ZrTaTiSi6 in P2, no. 3 by SCAN+rVV10 -> near-Fermi-level density of states (DOS, window half-width ≈ 0.2 eV) 0.281 states/eV per atom
LaAuGa6 in P4/mmm by optB88-vdW -> near-Fermi-level density of states (DOS, window half-width ≈ 0.2 eV) 0.295 states/eV per atom
YPdSi2 in R-3m, no. 166 by vdW-DF3-opt1 -> near-Fermi-level density of states (DOS, window half-width ≈ 0.2 eV) 0.361 states/eV per atom, mean magnitude of the group velocity on the Fermi surface 6.075 10⁵ m/s
B11 TiAg in P4/nmm, +0.8% uniaxial strain along [110] by HISS -> near-Fermi-level density of states (DOS, window half-width ≈ 0.2 eV) 0.291 states/eV per atom, mean magnitude of the group velocity on the Fermi surface 4.491 10⁵ m/s, strain energy 0.197 meV/atom, stress along the uniaxial loading direction (positive for tension) 0.464 GPa
In3Te in R-3m by OFR2 -> near-Fermi-level density of states (DOS, window half-width ≈ 0.2 eV) 0.406 states/eV per atom, mean magnitude of the group velocity on the Fermi surface 9.205 10⁵ m/s
SiS2F5 in C2/m, no. 12 by HSE06+D3(BJ) -> near-Fermi-level density of states (DOS, window half-width ≈ 0.2 eV) 0.123 states/eV per atom
YZrZn2 in Amm2, no. 38 by r2SCAN+SOC -> near-Fermi-level density of states (DOS, window half-width ≈ 0.2 eV) 1.113 states/eV per atom, mean magnitude of the group velocity on the Fermi surface 2.296 10⁵ m/s
BaTiSe3 in P4mm by GGA-PBEsol -> near-Fermi-level density of states (DOS, window half-width ≈ 0.2 eV) 0.281 states/eV per atom